DFT results

[LAK on r2SCAN geometries] amorphous InGaZnO4 of low density (5.53 g/cm³), Zn atom (neighbours O at 1.94, 2.15 and 2.26 Å; H at 1.62 Å; nearest metal Zn at 2.80 Å; 1.34 Å from the defect) at an O vacancy holding one H (charge 0; as H on metal; the missing O was bonded to 1 In and 2 Zn; nearest metals Zn at 1.3 Å, Zn at 2.1 Å, In at 2.1 Å, Ga at 3.1 Å and Zn at 3.7 Å) (remark: a learned potential made the glass; it may ionize in a larger cell; this form is never the stable one in HSE06): Ns↑ − Ns↓ in the atom's PAW sphere = 0.016 electrons, spin-up minus spin-down p occupancy of the atom's PAW sphere = 0.030 electrons, spin-up minus spin-down d occupation in the atom's PAW sphere = 0.014 electrons
[r2SCAN] amorphous Ga-Zn oxide (Ga:Zn = 1:1), H atom (neighbours Ga at 1.61 Å (which has 3 O), Zn at 1.68 Å (3 O); nearest O at 2.57 and 2.73 Å) at an O vacancy holding one H (charge 0; as H on metal; the missing O was bonded to 2 Ga and 1 Zn; nearest metals Ga at 1.6 Å, Ga at 2.0 Å, Zn at 2.2 Å, Ga at 3.3 Å and Ga at 3.5 Å) (remark: a learned potential made the glass; it may ionize in a larger cell; this form is never the stable one in HSE06): Ns↑ − Ns↓ in the atom's PAW sphere = 0.020 electrons
[LAK on r2SCAN geometries] non-crystalline In–Ga–Zn oxide with [In]:[Ga]:[Zn] = 1:3:2, O atom (neighbours Ga at 1.85 Å (which has 4 O), Zn at 1.89 Å (4 O), In at 2.16 Å (4 O); 2.81 Å from the defect) at an O vacancy (charge +1; the missing O was bonded to 2 In and 2 Zn; nearest metals In at 2.0 Å, Zn at 2.1 Å, Zn at 2.3 Å, In at 2.8 Å and Zn at 3.2 Å) (remark: a learned potential made the glass; this form is never the stable one in HSE06): Ns↑ − Ns↓ in the atom's PAW sphere = 0.012 electrons, spin-up minus spin-down p occupancy of the atom's PAW sphere = 0.059 electrons
[HSE06 on r2SCAN geometries] non-crystalline In–Ga–Zn oxide with [In]:[Ga]:[Zn] = 5:1:3, O atom (neighbours Ga at 1.83 Å (which has 3 O), Zn at 1.95 Å (4 O), In at 2.16 Å (6 O); 2.6 Å from the defect) at an O vacancy (charge +1; the missing O was bonded to 1 In, 1 Ga and 1 Zn; nearest metals Ga at 1.6 Å, Zn at 1.7 Å, In at 2.3 Å, Zn at 3.4 Å and In at 3.5 Å) (remark: a learned potential made the glass; it may ionize in a larger cell; this form is never the stable one in HSE06): Ns↑ − Ns↓ in the atom's PAW sphere = 0.006 electrons, spin-up minus spin-down p occupancy of the atom's PAW sphere = 0.050 electrons
[r2SCAN] non-crystalline In–Ga–Zn oxide with [In]:[Ga]:[Zn] = 3:1:1, Zn atom (neighbours O at 1.91, 1.94, 1.98 and 2.15 Å; H at 1.98 Å; nearest metal Zn at 2.82 Å; 1.98 Å from the defect) at an O vacancy holding two H (charge +1; as two H on metals; the missing O was bonded to 1 In and 3 Zn; nearest metals Zn at 2.0 Å, Zn at 2.1 Å, In at 2.2 Å, Zn at 2.8 Å and Zn at 3.3 Å) (remark: a learned potential made the glass; the structure isn't a minimum in HSE06; this form is never the stable one in HSE06): Ns↑ − Ns↓ in the atom's PAW sphere = -0.011 electrons, spin-up minus spin-down p occupancy of the atom's PAW sphere = -0.005 electrons, spin-up minus spin-down d occupation in the atom's PAW sphere = 0.063 electrons
[HSE06 on r2SCAN geometries] Ga₂O₃ with an amorphous structure, O atom (neighbours Ga at 1.78 Å (which has 4 O), Ga at 1.89 Å (4 O), Ga at 1.91 Å (4 O); 2.06 Å from the defect) at an O vacancy (charge +1; the missing O was bonded to 3 Ga; nearest metals Ga at 1.7 Å, Ga at 1.7 Å, Ga at 2.5 Å, Ga at 3.1 Å and Ga at 3.1 Å) (remark: a learned potential made the glass; this form is never the stable one in HSE06): Ns↑ − Ns↓ in the atom's PAW sphere = 0.007 electrons, spin-up minus spin-down p occupancy of the atom's PAW sphere = 0.045 electrons
[LAK on r2SCAN geometries] amorphous Ga-Zn oxide (Ga:Zn = 2:1), Zn atom (neighbours O at 1.95, 1.96, 2.03 and 2.46 Å; nearest metal Zn at 3.01 Å; 2.07 Å from the defect) at an O vacancy holding one H (charge 0; as H on metal; the missing O was bonded to 2 Ga and 2 Zn; nearest metals Ga at 1.9 Å, Zn at 2.1 Å, Ga at 2.1 Å, Zn at 3.2 Å and Ga at 3.2 Å) (remark: a learned potential made the glass; this form is never the stable one in HSE06): Ns↑ − Ns↓ in the atom's PAW sphere = 0.010 electrons, spin-up minus spin-down p occupancy of the atom's PAW sphere = 0.011 electrons, spin-up minus spin-down d occupation in the atom's PAW sphere = 0.007 electrons
[r2SCAN] non-crystalline In–Ga–Zn oxide with [In]:[Ga]:[Zn] = 1:3:6, O atom (neighbours Ga at 1.88 Å (which has 4 O), Zn at 1.93 Å (4 O), Zn at 1.95 Å (4 O), In at 2.63 Å (4 O); 3.05 Å from the defect) at an O vacancy (charge +1; the missing O was bonded to 1 In and 2 Zn; nearest metals In at 2.0 Å, Zn at 2.5 Å, Zn at 2.9 Å, Zn at 2.9 Å and Zn at 3.0 Å) (remark: a learned potential made the glass; it may ionize in a larger cell; this form is never the stable one in HSE06): Ns↑ − Ns↓ in the atom's PAW sphere = 0.007 electrons, spin-up minus spin-down p occupancy of the atom's PAW sphere = 0.037 electrons
[HSE06 on r2SCAN geometries] a-GaZnO (Ga:Zn = 1:2), Zn atom (neighbours O at 1.87, 1.87, 1.99 and 2.38 Å; nearest metal Zn at 2.75 Å; 4.68 Å from the defect) at an O vacancy (charge +1; the missing O was bonded to 1 Ga and 2 Zn; nearest metals Ga at 1.9 Å, Zn at 2.2 Å, Zn at 2.3 Å, Zn at 3.3 Å and Zn at 3.4 Å) (remark: a learned potential made the glass; this form is never the stable one in HSE06): Ns↑ − Ns↓ in the atom's PAW sphere = 0.006 electrons, spin-up minus spin-down p occupancy of the atom's PAW sphere = 0.004 electrons, spin-up minus spin-down d occupation in the atom's PAW sphere = 0.000 electrons